DFT results

| Compound | Space group | Theory | Bulk modulus B [GPa] |
|---|---|---|---|
| I2NbSeTe | P1 | r2SCAN+D4 | 20 |